1. Ag3Sn5P6 in I-43m: r2SCAN meta-GGA total magnetic moment per atom 0.00 μ_B/atom
2. SnMoO2 in C2/m: r2SCAN meta-GGA median-to-maximum ratio of the plasma frequencies along the three principal axes 1, solar absorptance αs (flat surface) 42 %, T_vis (daylight, 10 nm thick film) 51 %, LSPR quality factor −ε′/ε″ (λ = 633 nm) 0.74, 633 nm reflectivity 57 %, polarised reflectance contrast ΔR at 633 nm 51 points
3. B5CN4 in Immm: r2SCAN meta-GGA shear modulus G 83 GPa, elastic modulus 203 GPa
4. CuAlTe2 in I-42d: DD-r2SCANH with spin-orbit coupling computed bandgap 2.20 eV; vs experiment: band gap 2.06 eV (approximate)
5. hexagonal GaP, temperature: 300, bands: hse06, carriers: holes, doping: 19: perturbation theory (r2SCAN) ion-clamped dielectric constant passed to AMSET 9.2
6. AcPtAs in P2_13: HSE06 hybrid DFT computed min. direct gap 0.54 eV
7. Ta3Sb in Pm-3n, (100)-oriented surface: r2SCAN meta-GGA E_surf 2.36 J/m^2
8. SnONH in P2_1/m: HSE06+D3 E_f -0.76 eV per atom
9. GaAl3N4 in P-4m2: HSE06 hybrid DFT cell volume per atom 10.6 Å³ per atom
10. NaNiAl4As2 in R-3m, spin-orbit: if heavy: r2SCAN meta-GGA r2SCAN square-wire resistivity ρ (w = 8 nm, T = 300 K, any SOC correction included) 31.0 μΩ·cm
11. NaCaCu2O4 in I4/mmm: r2SCAN meta-GGA minimum plasma frequency over polarization directions 0.92 eV, median-to-maximum ratio of the plasma frequencies along the three principal axes 1, solar absorptance αs (flat surface) 60 %, T_vis (daylight, 10 nm thick film) 64 %, LSPR quality factor −ε′/ε″ (λ = 633 nm) 0.00, 633 nm reflectivity 25 %
12. Ce2Ta3Nb3S12 in P-62m: r2SCAN meta-GGA (remark: the magnetic order is undecided) total magnetic moment per atom 0.00 μ_B/atom
13. zinc-blende GeSi: r2SCAN meta-GGA cell volume per atom 21.3 Å³ per atom
14. CdTiSiO5 in C2/c: HSE06+D3 cell volume per atom 11.1 Å³ per atom
15. KLi2Ba3Ag2Po2Te6 in Cmm2: r2SCAN+rVV10, for the best-conducting or the mean polarisation first plasmon energy Ep (best-conducting or mean polarisation) 2.08 eV
16. LiAl3P2S2 in P-4m2: a fit to the RPA's screening (on r2SCAN's bands) inverse screening length 1.21 Å⁻¹
17. LuTaP2 in P63/mmc: r2SCAN, harmonic lowest optical phonon frequency ω_opt(Γ) in r2SCAN (< 0 if imaginary) 78 cm-1, highest Γ-point phonon frequency without LO-TO splitting (r2SCAN) 371 cm-1, min. cell-doubling phonon freq. (r2SCAN, imaginary as negative) 43 cm-1, phonon ω_min (r2SCAN, negative if imaginary, else 0) 0 cm-1, max. phonon freq. (r2SCAN) 371 cm-1, average phonon frequency ⟨ω⟩ calculated with r2SCAN 221 cm-1
18. BaAg3AlSi in P-6m2: DFT (PBEsol) E_f -0.16 eV per atom
19. Mg2SeS in P4/mmm, bands: hse06, direction: slowest, kelvin: 600, field: 100, length: 50: ensemble Monte Carlo (on r2SCAN's valleys corrected by HSE06) drift velocity of electrons at 100 kV/cm and 600 K, in the slowest direction 0.48 10⁷ cm/s, mean energy of electrons at 100 kV/cm and 600 K, in the slowest direction 0.119 eV, mean velocity of electrons over their first 50 nm at 100 kV/cm and 600 K, in the slowest direction 0.45 10⁷ cm/s, electron mobility along the field by Monte Carlo at 600 K, in the slowest direction 50 cm²/(V s)
20. Cs2PbGe in P-42c: r2SCAN meta-GGA cell volume per atom 46.1 Å³ per atom
21. NaLiGa6Sn2P8 in P3m1: r2SCAN+rVV10 cell volume per atom 21.4 Å³ per atom
22. chalcopyrite ZnSiAs2: HSE06, on the structure from r2SCANh ion-clamped dielectric constant from the HSE06 hybrid functional 10.21; vs experiment: electronic permittivity 10.308 (in the basal plane)
23. Zr3TaN4 in Pm-3m: r2SCAN meta-GGA total magnetic moment per atom 0.00 μ_B/atom
24. Ag3HgPO4 in P2: HSEsol E_f -1.04 eV per atom
25. LuMgAu2Sn2 in P-4m2, (101)-oriented surface: r2SCAN meta-GGA E_surf 1.12 J/m^2
26. BeGaBO4 in I-4: HSE06 hybrid DFT computed min. direct gap 6.72 eV
27. CaCdHf2O6 in R3: r2SCAN meta-GGA crystallographic density Dx 7.54 g cm⁻³, formation energy with respect to competing phases 24 meV atom⁻¹, cohesive energy of the solid 6.49 eV per atom
28. Mo2Si2O7 in C2/m, temperature: 300: Boltzmann equation in r2SCAN+U mean relative phonon linewidth at 300 K (BTE, r2SCAN+U) 1.35 %, relative contribution of phonon coherences to the lattice thermal conductivity at 300 K (BTE, r2SCAN+U) 1.82 %
29. ZnInGaO4 in Imma, carriers: electrons: HSE06 hybrid DFT (remark: or more) min[E_CB2(k) − E_CB1(k)] for k near the CBM (HSE06) 3 eV
30. MgNiO2 in R-3m, temperature: 300, mass of: Mg, mass: 58.7: Boltzmann equation in r2SCAN+U, with Mg's mass set to 58.7 (remark: without scattering by spins) lattice thermal conductivity along the b axis at 300 K (BTE, r2SCAN+U) with the atomic mass of one element modified 25.23 W/m-K, r²SCAN+U Boltzmann transport lattice thermal conductivity κ_lat along c at 300 K with one element assigned a different mass 26.52 W/m-K
31. LiLa3Al6Th4Si6O10 in R3m: r2SCAN meta-GGA E_f -2.22 eV per atom
32. TmAgTe2 in P3m1: r2SCAN+rVV10 E_f -1.01 eV per atom